Within PBEsol ΔSCF on r²SCAN+rVV10 geometries, a Cl atom (bonded to Al; accepting 2 H bonds from O) of intact adsorbed AlMe2Cl on SiO₂(101) (α-cristobalite, single SiOH: 4.9 nm⁻²) (surface concentration Γ = 0.61 nm⁻²) (remark: its lab check passed, but had no case like this) is found to have a Cl 2p3/2 core ionization energy (relative to the vacuum level of the surface with no adsorbate, calibrated using one experimental peak) of 204.65 eV.
Within r²SCAN, an O atom (bonded to 1 Ga and 3 Zn; 3.16 Å from the defect) at interstitial H (charge -1; as a hydroxyl; nearest metals Zn at 2.5 Å, Zn at 2.6 Å, In at 2.6 Å, In at 2.8 Å and Ga at 2.9 Å) in a-InGaZnO₄ (remark: not checked against measurements; a learned potential made the glass; metals trap two of the electrons, and in HSE06 such forms are almost never as stable as charge +1; includes a lasting rearrangement of the glass; without the cell's charged background, about 0.2 eV higher per unit of positive charge; with the core hole its sign may differ) is found to have an initial-state contribution to the O 1s binding energy shift from the average over O atoms in the defect-free film of 0.38 eV and an initial-state O 1s core-level shift (CLS) from the same atom's binding energy in the pristine structure of -0.40 eV.
Within harmonic transition-state theory on r²SCAN+rVV10//rev-vdW-DF2, CH₃OH* dissociation to CH₂OH* + H* on Br/Mo(110) with 6.2 Br atoms/nm² (A = 1.12 nm²) (remark: the same calculation in rev-vdW-DF2 missed its lab check on clean surfaces' barriers; any barrier to entering the layer is left out) is found to have a log10 of the unblocked reaction probability per gas-surface encounter at 300 °C (no blocking by the layer) of -4.6.
Within transition-state theory on rev-vdW-DF2//r²SCAN+rVV10, (cyclopentadienyl)tris(dimethylamido)hafnium adsorbed on a full inhibitor layer of butanethiol (bound by BuSH + OH* → C4H9S* + H2O; 3.3 per nm²), less one molecule per cell, on a-HfO₂ with an OH site density of 6.7 sites/nm² (A = 1.19 nm², P = 10 Pa) (remark: not checked against measurements; one patch of a glass that a learned potential made; with estimated vibrations) is found to have a log10 of the equilibrium site occupancy (fraction of sites) by the intact molecule at 250 °C, neglecting reactions of -8.9.